First-principles data

tetragonal Mo₇Ta in #139 | PBEsol | lowest zone-center optical phonon frequency (negative if imaginary): 135.4 cm⁻¹ | phonon-induced electrical resistivity parallel to the basal plane at room temperature: 5.301 μΩ·cm | phonon resistivity ρph parallel to c at room temperature: 5.750 μΩ·cm | total EPC strength λ: 0.318 | electron mean free path at room temperature: 14.81 nm